r2SCAN+rVV10 predicts that Pb3SeO6 [P21/m, No. 11] (at the lattice parameters of Pb3SO6) has a theoretical direct gap Eg,dir of 2.531 eV.

PW91 predicts that YInAl2O6 [R32, No. 155] has a theoretical direct gap Eg,dir of 2.243 eV.

HSE06@PBE predicts that HfCl4 [P2/c, No. 13] has a theoretical direct gap Eg,dir of 5.486 eV.

GFN1-xTB (tight binding) gives a freestanding sheet of Mo2SSe3 (ε_biax = +1.5% in plane) a theoretical direct gap Eg,dir of 1.187 eV.